First-principles data

| compound | symmetry | method | result |
|---|---|---|---|
| NaGe2N3 | Cmc21 | a calculation of effective masses (r2SCAN on HSE06's structure, without spin-orbit coupling) | ⟨mh*⟩ (r²SCAN) 2.30 mₑ; conduction-band density of states effective mass 0.28 mₑ; minimum directional electron effective mass 0.26 mₑ; maximum directional electron effective mass 0.31 mₑ; energy of the next band above the CBM at the same k-point, relative to the CBM 1.97 eV; DOS effective mass md* for holes 8.26 mₑ |
| Mg2GaSbO6 | R3, rhombohedral | a calculation of effective masses (r2SCAN on HSE06's structure, without spin-orbit coupling) | ⟨mh*⟩ (r²SCAN) 3.47 mₑ; conduction-band density of states effective mass 0.36 mₑ; minimum directional electron effective mass 0.34 mₑ; maximum directional electron effective mass 0.38 mₑ; energy of the next band above the CBM at the same k-point, relative to the CBM 4.52 eV; DOS effective mass md* for holes 9.45 mₑ |
| Ba2HgWO6 | I4/m | a calculation of effective masses (r2SCAN on HSE06's structure, without spin-orbit coupling) | ⟨mh*⟩ (r²SCAN) 0.85 mₑ; conduction-band density of states effective mass 0.61 mₑ; minimum directional electron effective mass 0.37 mₑ; maximum directional electron effective mass 0.43 mₑ; energy of the next band above the CBM at the same k-point, relative to the CBM 1.02 eV; DOS effective mass md* for holes 5.01 mₑ |
| RbTlH2S2 | Pm, monoclinic | a calculation of effective masses (r2SCAN on HSE06's structure, without spin-orbit coupling) | ⟨mh*⟩ (r²SCAN) 0.52 mₑ; conduction-band density of states effective mass 0.62 mₑ; minimum directional electron effective mass 0.32 mₑ; maximum directional electron effective mass 1.85 mₑ; energy of the next band above the CBM at the same k-point, relative to the CBM 1.11 eV; DOS effective mass md* for holes 0.52 mₑ |
| MgZnO2 | P-6m2, hexagonal | a calculation of effective masses (r2SCAN on HSE06's structure, without spin-orbit coupling) | ⟨mh*⟩ (r²SCAN) 1.07 mₑ; conduction-band density of states effective mass 0.28 mₑ; minimum directional electron effective mass 0.28 mₑ; maximum directional electron effective mass 0.29 mₑ; energy of the next band above the CBM at the same k-point, relative to the CBM 5.00 eV; DOS effective mass md* for holes 2.46 mₑ |
| strontium tellurite | R3m, rhombohedral | a calculation of effective masses (r2SCAN on HSE06's structure, without spin-orbit coupling) | ⟨mh*⟩ (r²SCAN) 0.31 mₑ; conduction-band density of states effective mass 0.83 mₑ; minimum directional electron effective mass 0.48 mₑ; maximum directional electron effective mass 0.49 mₑ; energy of the next band above the CBM at the same k-point, relative to the CBM 0.00 eV; DOS effective mass md* for holes 0.30 mₑ |
| LaGaN2 | I-42d, tetragonal | a calculation of effective masses (r2SCAN on HSE06's structure, without spin-orbit coupling) | ⟨mh*⟩ (r²SCAN) 1.64 mₑ; conduction-band density of states effective mass 1.78 mₑ; minimum directional electron effective mass 0.55 mₑ; maximum directional electron effective mass 0.98 mₑ; energy of the next band above the CBM at the same k-point, relative to the CBM 1.08 eV; DOS effective mass md* for holes 3.77 mₑ |
| YInS2 | R-3m, rhombohedral | r2SCAN | ⟨mh*⟩ (r²SCAN) 0.32 mₑ; conduction-band density of states effective mass 2.36 mₑ; minimum directional electron effective mass 0.75 mₑ; maximum directional electron effective mass 1.21 mₑ; energy of the next band above the CBM at the same k-point, relative to the CBM 0.14 eV; DOS effective mass md* for holes 0.37 mₑ |
| Bi2TeO6 | Cmce, orthorhombic | a calculation of effective masses (r2SCAN on HSE06's structure, without spin-orbit coupling) | ⟨mh*⟩ (r²SCAN) 2.70 mₑ; conduction-band density of states effective mass 0.48 mₑ; minimum directional electron effective mass 0.47 mₑ; maximum directional electron effective mass 0.50 mₑ; energy of the next band above the CBM at the same k-point, relative to the CBM 1.64 eV; DOS effective mass md* for holes 7.02 mₑ |
| cubic spinel zinc orthogermanate | - | a calculation of effective masses (r2SCAN on HSE06's structure, without spin-orbit coupling) | ⟨mh*⟩ (r²SCAN) 2.29 mₑ; conduction-band density of states effective mass 0.26 mₑ; minimum directional electron effective mass 0.26 mₑ; maximum directional electron effective mass 0.26 mₑ; energy of the next band above the CBM at the same k-point, relative to the CBM 1.95 eV; DOS effective mass md* for holes 5.07 mₑ |
| Ba2PbWO6 | R-3, rhombohedral | a calculation of effective masses (r2SCAN on HSE06's structure, without spin-orbit coupling) | ⟨mh*⟩ (r²SCAN) 0.50 mₑ; conduction-band density of states effective mass 1.54 mₑ; minimum directional electron effective mass 0.70 mₑ; maximum directional electron effective mass 0.70 mₑ; energy of the next band above the CBM at the same k-point, relative to the CBM 0.42 eV; DOS effective mass md* for holes 1.01 mₑ |
| RbHf2N3 | I4/mmm, tetragonal | a calculation of effective masses (r2SCAN on HSE06's structure, without spin-orbit coupling) | ⟨mh*⟩ (r²SCAN) 0.58 mₑ; conduction-band density of states effective mass 0.66 mₑ; minimum directional electron effective mass 0.22 mₑ; maximum directional electron effective mass 8.03 mₑ; energy of the next band above the CBM at the same k-point, relative to the CBM 2.17 eV; DOS effective mass md* for holes 1.30 mₑ |
| Ba2CdWO6 | I4/m, tetragonal | a calculation of effective masses (r2SCAN on HSE06's structure, without spin-orbit coupling) | ⟨mh*⟩ (r²SCAN) 1.01 mₑ; conduction-band density of states effective mass 3.36 mₑ; minimum directional electron effective mass 1.82 mₑ; maximum directional electron effective mass 2.12 mₑ; energy of the next band above the CBM at the same k-point, relative to the CBM 0.58 eV; DOS effective mass md* for holes 9.41 mₑ |
| Li4MgP2 | R3m, rhombohedral | a calculation of effective masses (r2SCAN on HSE06's structure, without spin-orbit coupling) | ⟨mh*⟩ (r²SCAN) 0.68 mₑ; conduction-band density of states effective mass 0.88 mₑ; minimum directional electron effective mass 0.39 mₑ; maximum directional electron effective mass 0.41 mₑ; energy of the next band above the CBM at the same k-point, relative to the CBM 1.78 eV; DOS effective mass md* for holes 2.08 mₑ |
| MgBe2P2 | P-3m1, trigonal | a calculation of effective masses (r2SCAN on HSE06's structure, without spin-orbit coupling) | ⟨mh*⟩ (r²SCAN) 0.64 mₑ; conduction-band density of states effective mass 0.53 mₑ; minimum directional electron effective mass 0.26 mₑ; maximum directional electron effective mass 0.38 mₑ; energy of the next band above the CBM at the same k-point, relative to the CBM 5.00 eV; DOS effective mass md* for holes 1.12 mₑ |
| Tl2SrO2 | P-3m1 | a calculation of effective masses (r2SCAN on HSE06's structure, without spin-orbit coupling) | ⟨mh*⟩ (r²SCAN) 1.46 mₑ; conduction-band density of states effective mass 0.30 mₑ; minimum directional electron effective mass 0.22 mₑ; maximum directional electron effective mass 0.36 mₑ; energy of the next band above the CBM at the same k-point, relative to the CBM 3.27 eV; DOS effective mass md* for holes 5.75 mₑ |
| HgTaO3 | C2/m | a calculation of effective masses (r2SCAN on HSE06's structure, without spin-orbit coupling) | ⟨mh*⟩ (r²SCAN) 0.86 mₑ; conduction-band density of states effective mass 1.97 mₑ; minimum directional electron effective mass 0.21 mₑ; maximum directional electron effective mass 6.34 mₑ; energy of the next band above the CBM at the same k-point, relative to the CBM 1.48 eV; DOS effective mass md* for holes 1.58 mₑ |
| MgGa2N2 | R-3m, rhombohedral | a calculation of effective masses (r2SCAN on HSE06's structure, without spin-orbit coupling) | ⟨mh*⟩ (r²SCAN) 0.50 mₑ; conduction-band density of states effective mass 0.88 mₑ; minimum directional electron effective mass 0.37 mₑ; maximum directional electron effective mass 0.42 mₑ; energy of the next band above the CBM at the same k-point, relative to the CBM 3.36 eV; DOS effective mass md* for holes 2.31 mₑ |
| thallium(I) tellurite | P3, trigonal | a calculation of effective masses (r2SCAN on HSE06's structure, without spin-orbit coupling) | ⟨mh*⟩ (r²SCAN) 0.73 mₑ; conduction-band density of states effective mass 1.71 mₑ; minimum directional electron effective mass 0.58 mₑ; maximum directional electron effective mass 1.52 mₑ; energy of the next band above the CBM at the same k-point, relative to the CBM 1.55 eV; DOS effective mass md* for holes 0.74 mₑ |
| AuAlS2 | R-3m, rhombohedral | r2SCAN | ⟨mh*⟩ (r²SCAN) 0.67 mₑ; conduction-band density of states effective mass 0.81 mₑ; minimum directional electron effective mass 0.28 mₑ; maximum directional electron effective mass 0.46 mₑ; energy of the next band above the CBM at the same k-point, relative to the CBM 2.20 eV; DOS effective mass md* for holes 2.71 mₑ |
| GaSiS | R-3m | a calculation of effective masses (r2SCAN on HSE06's structure, without spin-orbit coupling) | ⟨mh*⟩ (r²SCAN) 0.48 mₑ; conduction-band density of states effective mass 0.27 mₑ; minimum directional electron effective mass 0.21 mₑ; maximum directional electron effective mass 0.49 mₑ; energy of the next band above the CBM at the same k-point, relative to the CBM 1.03 eV; DOS effective mass md* for holes 1.75 mₑ |
| Ra2TiO4 | I4/mmm, tetragonal | a calculation of effective masses (r2SCAN on HSE06's structure, without spin-orbit coupling) | ⟨mh*⟩ (r²SCAN) 1.24 mₑ; conduction-band density of states effective mass 2.12 mₑ; minimum directional electron effective mass 0.52 mₑ; energy of the next band above the CBM at the same k-point, relative to the CBM 1.09 eV; DOS effective mass md* for holes 3.14 mₑ; mh* along the lightest direction 0.94 mₑ |
| barium yttrium niobate | Fm-3m, cubic | a calculation of effective masses (r2SCAN on HSE06's structure, without spin-orbit coupling) | ⟨mh*⟩ (r²SCAN) 2.19 mₑ; conduction-band density of states effective mass 5.34 mₑ; minimum directional electron effective mass 0.76 mₑ; maximum directional electron effective mass 0.76 mₑ; energy of the next band above the CBM at the same k-point, relative to the CBM 0.00 eV; DOS effective mass md* for holes 7.16 mₑ |
| SrCaO2 | R-3m, rhombohedral | a calculation of effective masses (r2SCAN on HSE06's structure, without spin-orbit coupling) | ⟨mh*⟩ (r²SCAN) 1.48 mₑ; conduction-band density of states effective mass 1.27 mₑ; minimum directional electron effective mass 0.54 mₑ; maximum directional electron effective mass 0.56 mₑ; energy of the next band above the CBM at the same k-point, relative to the CBM 3.48 eV; DOS effective mass md* for holes 2.76 mₑ |